First-principles data

Na₅InGe₂ (P2₁/m)
functional: MACE-MPA-0 (machine-learned potential)
lowest zone-center optical phonon frequency (negative if imaginary): 38.67 cm⁻¹

fluorite-type CoSi₂
functional: PBE
lowest zone-center optical phonon frequency (negative if imaginary): 325.3 cm⁻¹

ScCoPd (Imma)
functional: MACE-MPA-0 (machine-learned potential)
lowest zone-center optical phonon frequency (negative if imaginary): -31.48 cm⁻¹

AgNa₇O₄ (R-3m)
functional: PBEsol
lowest zone-center optical phonon frequency (negative if imaginary): -85.19 cm⁻¹

ordered In₀.₆Ga₀.₄N (C2/m)
functional: PET-MAD-S 1.6 (machine-learned potential)
lowest zone-center optical phonon frequency (negative if imaginary): -182.9 cm⁻¹

hcp Li, +2% strain applied along the [11-20] axis
functional: MEAM (force field)
lowest zone-center optical phonon frequency (negative if imaginary): 119.2 cm⁻¹

RbAuSe (Cmcm), +1.6% biaxial strain parallel to (100)
functional: PBEsol
lowest zone-center optical phonon frequency (negative if imaginary): 10.85 cm⁻¹
average ε∞: 4.736
orientationally averaged refractive index in the long-wavelength limit: 2.176

BaCaZr₂O₆ (Amm2)
functional: PBEsol
lowest zone-center optical phonon frequency (negative if imaginary): -97.14 cm⁻¹